Ta5W6Mo(001) surface (No. 71), 20.3 Å film; HSE06; calculated band gap Eg 0.00 eV
Zn2GeTe4(101) surface (No. 121), 16.0 Å film; HSE06; calculated band gap Eg 1.61 eV
TiV3C2P2 (P3m1), (11-20) surface, 7.6 Å film; HSE06; calculated band gap Eg 0.00 eV
Ag5Cu(010) surface (No. 38), 8.4 Å film; HSE06; calculated band gap Eg 0.00 eV
Hf2Zr4Pt3AuNi2Al6 (No. 8); r2SCAN; calculated band gap Eg 0.00 eV
Rh3Sn4(11-20) surface (No. 166), 10.2 Å film; r2SCAN; calculated band gap Eg 0.00 eV
Cu2HgSiTeS3 (Cm); HSE06; calculated band gap Eg 1.26 eV
MgRuAs(10-10) surface (No. 189), 11.6 Å film; HSE06; calculated band gap Eg 0.00 eV